Simulation summary

Crystal & Space group & Case & Functional & Remark & Result \\
\hline
cubic Y$_2$O$_3$ & Ia$\bar{3}$, cubic & point defect $\mathrm{Co_{Y}}$, charge -2, spin 1, on the Y site with 6 O at a mean 2.28 Å, about C1 symmetry, nucleus: O with 1 Co at 2.01 Å and 3 Y at 2.23 to 2.30 Å, 2.01 Å from the atom with the most spin & r²SCAN on HSE06 geometries & - & oxygen-17 quadrupole coupling constant (QCC) -2.00 MHz; spin-up minus spin-down electron count in the atom's Voronoi cell 0.020 electrons \\
baddeleyite-type HfO$_2$ & - & $\mathrm{N_{O}}$–$\mathrm{Sn_{Hf}}$ pair, charge 0, spin 1/2, on the O site with 3 Hf at a mean 2.08 Å, about C1 symmetry, nucleus: O with 3 Hf at 2.03 to 2.14 Å, 2.87 Å from the atom with the most spin & r²SCAN on HSE06 geometries & this charge is never the stable one & oxygen-17 quadrupole coupling constant (QCC) -0.66 MHz; spin-up minus spin-down electron count in the atom's Voronoi cell 0.030 electrons \\
HfZrO$_4$ & Pc, monoclinic & $\mathrm{Si_{Hf}}$–$\mathrm{W_{Hf}}$ pair, polar orthorhombic phase, Hf and Zr in alternate (001) planes, charge 0, spin 1, about C1 symmetry, nucleus: O with 1 W at 2.08 Å, 2 Zr at 2.15 to 2.23 Å and 1 Hf at 2.24 Å, 2.08 Å from the atom with the most spin & r²SCAN on HSE06 geometries & the sign means little, as η is near 1 & oxygen-17 quadrupole coupling constant (QCC) 1.43 MHz \\
bixbyite In$_2$O$_3$ & - & $\mathrm{Ga_{In}}$–$\mathrm{O_{i}}$ pair, charge +1, spin 1/2, on the In site with 6 O at a mean 2.19 Å, about C1 symmetry, nucleus: O with 1 O at 1.32 Å, 1 Ga at 2.01 Å and 1 In at 2.43 Å, part of the defect and with the most spin & r²SCAN on HSE06 geometries & - & oxygen-17 quadrupole coupling constant (QCC) 13.8 MHz; spin-up minus spin-down electron count in the atom's Voronoi cell 0.521 electrons \\
alpha-quartz GeO$_2$ & - & $\mathrm{Al_{Ge}}$–$\mathrm{Vac_{O}}$ pair, charge 0, spin 1/2, about C1 symmetry, nucleus: O with 2 Ge at 1.74 Å, 4.43 Å from the atom with the most spin & r²SCAN on HSE06 geometries & - & oxygen-17 quadrupole coupling constant (QCC) -7.39 MHz; spin-up minus spin-down electron count in the atom's Voronoi cell 0.007 electrons \\
rutile TiO2 & P42/mnm & Co on Ti's site, charge 0, spin 1/2, about C1 symmetry, nucleus: O with 3 Ti at 1.92 to 2.01 Å, 4.05 Å from the atom with the most spin & PBEsol on HSE06 geometries & a lower, rearranged state exists; the sign means little, as η is near 1 & oxygen-17 quadrupole coupling constant (QCC) 1.01 MHz \\
rutile SnO2 & P42/mnm & Rh on Sn's site, charge +1, spin 1, about D2h symmetry, nucleus: O with 1 Rh at 1.95 Å and 2 Sn at 2.14 Å, 1.95 Å from the atom with the most spin, mean of 2 alike & DD-PBE0 on HSE06 geometries & the sign means little, as η is near 1 & oxygen-17 quadrupole coupling constant (QCC) 5.95 MHz \\
α-Al$_2$O$_3$ & - & point defect $\mathrm{Os_{Al}}$, charge +1, spin 1, about C1 symmetry, nucleus: O with 3 Al at 1.90 to 2.07 Å and 1 Os at 1.98 Å, 1.98 Å from the atom with the most spin & r²SCAN on HSE06 geometries & not fully relaxed; the sign means little, as η is near 1 & oxygen-17 quadrupole coupling constant (QCC) 2.90 MHz \\
ZrSiO4 & I41/amd & vacancy of Si, charge 0, spin 1, about C1 symmetry, nucleus: O with 1 O at 1.20 Å, part of the defect and with the most spin & r²SCAN on HSE06 geometries & a lower, rearranged state exists; the state is in doubt & oxygen-17 quadrupole coupling constant (QCC) -8.97 MHz; spin-up minus spin-down electron count in the atom's Voronoi cell 1.021 electrons \\
MgO & - & Mg-site vanadium, charge +1, spin 1, about D4h symmetry, nucleus: O with 1 V at 2.02 Å and 5 Mg at 2.13 to 2.21 Å, 2.02 Å from the atom with the most spin, mean of 4 alike & r²SCAN on HSE06 geometries & the sign means little, as η is near 1 & oxygen-17 quadrupole coupling constant (QCC) -1.27 MHz \\
α-quartz SiO2 & P3221 & C on Si's site next to Zr on Si's site, charge -1, spin 1/2, about C1 symmetry, nucleus: O with 1 C at 1.38 Å and 1 Si at 1.63 Å, 1.38 Å from the atom with the most spin & r²SCAN on HSE06 geometries & a lower, rearranged state exists & oxygen-17 quadrupole coupling constant (QCC) -8.30 MHz; spin-up minus spin-down electron count in the atom's Voronoi cell 0.092 electrons \\
β-Ga2O3 & C2/m & Ca on Ga's site next to Si on Ga's site, charge +1, spin 1/2, on the Ga site with 4 O at a mean 1.84 Å and the Ga site with 6 O at a mean 2.00 Å, about C1 symmetry, nucleus: O with 2 Ga at 1.91 to 2.06 Å and 1 Ca at 2.32 Å, with the most spin & r²SCAN on HSE06 geometries & - & oxygen-17 quadrupole coupling constant (QCC) -11.6 MHz; spin-up minus spin-down electron count in the atom's Voronoi cell 0.724 electrons \\
baddeleyite (ZrO$_2$) & - & $\mathrm{C_{O}}$–$\mathrm{Mg_{Zr}}$ pair, charge -1, spin 1/2, on the O site with 3 Zr at a mean 2.09 Å, about C1 symmetry, nucleus: O with 1 C at 1.40 Å, 1 Mg at 2.05 Å and 2 Zr at 2.12 to 2.53 Å, 1.4 Å from the atom with the most spin & r²SCAN on HSE06 geometries & this charge is never the stable one & oxygen-17 quadrupole coupling constant (QCC) -6.33 MHz; spin-up minus spin-down electron count in the atom's Voronoi cell 0.130 electrons \\
ZnO & - & point defect $\mathrm{Pd_{Zn}}$, charge +2, spin 1, about C3v symmetry, nucleus: O with 1 Pd at 2.00 Å and 3 Zn at 2.01 to 2.06 Å, 2.0 Å from the atom with the most spin, mean of 3 alike & r²SCAN on HSE06 geometries & - & oxygen-17 quadrupole coupling constant (QCC) -4.76 MHz; spin-up minus spin-down electron count in the atom's Voronoi cell 0.286 electrons \\